First-principles data

Na₂CaSnCl₆ [R3, no. 146] by B3LYP+SOC -> bulk elastic modulus 24 GPa
Rb₂ZnSnTe₄ [I4̄2m, no. 121] by HSE06 -> lowest Γ-point phonon frequency excluding acoustic modes (imaginary reported as negative) 45.55 cm^-1